ordered Mg$_{0.5}$Zn$_{0.5}$MnO$_3$ (R3) | HSE06 | calculated bandgap energy: 3.6 eV
Sm$_3$FeAlS$_7$ (P6$_3$) | r2SCAN | V/N: 21 Å³ per atom
C$_{14}$H$_{15}$O$_{22}$S$_4$Sc$_3$ (P-1) | r²SCAN+rVV10 | average Bader volume of Sc: 8.4 Å^3 | average Bader volume of H: 3.6 Å^3 | average Bader volume of C: 9.4 Å^3 | average Bader volume of O: 17.0 Å^3 | average Bader volume of S: 5.1 Å^3
Y$_2$ScTe$_3$ (Immm) | r²SCAN+rVV10 | Y-4d N(E$_F$) per eV per Y atom: 0.91 | Sc-3d N(E$_F$) per eV per Sc atom: 1.22 | Te-5s N(E$_F$) per eV per Te atom: 0.009 | Te-5p N(E$_F$) per eV per Te atom: 0.074
Mo$_4$Fe$_{25}$ (I-43m) | r2SCAN | average Bader volume of Mo: 15.1 Å^3 | average Bader volume of Fe: 11.9 Å^3
Na$_2$Sr$_3$ThS$_6$ (C2/m) | r²SCAN with spin–orbit coupling | Δ$_{SO}$: 0.11 eV | valence-band spin-splitting energy: 0.00 meV | linear-in-k valence-band spin-splitting parameter: 0.00 eV Å | spin-splitting energy ΔE (CB): 0.00 meV | CB spin-splitting coefficient α: 0.00 eV Å
Hf4FeP (P4/mcc) | r2SCAN | D(E$_F$): 0.69 per eV per atom
CsRb2Tl3Br6 (C2/m) | HSE06 | calculated bandgap energy: 4.0 eV
MoNi15Zn4 (P4/mmm) | r2SCAN | nearest-neighbour bond length d(Ni–Zn): 2.48 Å | Ni–Ni nearest-neighbor distance: 2.49 Å | nearest-neighbour bond length d(Mo–Ni): 2.51 Å
Hf$_2$ZrNiPt$_2$Al$_3$ (Amm2) | r2SCAN | average Bader volume of Hf: 13.6 Å^3 | average Bader volume of Zr: 13.7 Å^3 | average Bader volume of Ni: 25.2 Å^3 | average Bader volume of Pt: 28.9 Å^3 | average Bader volume of Al: 9.3 Å^3
K$_2$Zn$_3$SiAs$_4$ (C222) | r2SCAN | average Bader charge of K: 0.81 e | average Bader charge of Zn: 0.55 e | average Bader charge of Si: 0.97 e | average Bader charge of As: -1.06 e
InTiVF$_6$ (C2/c) | r²SCAN+U | AFM ordering temperature (T$_N$): 5.1 K | molecular-field ordering temperature: 14 K | Curie–Weiss θ: 0.057 K
Rb$_2$AgAlH$_6$ (I4/mmm) | r²SCAN with spin–orbit coupling | valence-band spin-splitting energy: 0.00 meV | linear-in-k valence-band spin-splitting parameter: 0.00 eV Å | spin-splitting energy ΔE (CB): 0.00 meV | CB spin-splitting coefficient α: 0.00 eV Å
Mn3O4 (I41/amd) | r²SCAN+U | average Bader volume of Mn: 9.3 Å^3 | average Bader volume of O: 12.8 Å^3
K$_3$Ce$_2$HfSe$_6$ (C2/m) | r²SCAN+rVV10 | largest on-site spin moment (sphere-integrated): 1.10 μ_B
Cs$_2$ZrF$_6$ (P-3m1) | r2SCAN | shear modulus G: 12.2 GPa | elastic modulus: 31.5 GPa | lateral contraction ratio ν: 0.29 | density ρ: 4.43 g/cm3 | bulk modulus under hydrostatic loading: 24.6 GPa | elastic anisotropy index Aᵁ: 0.32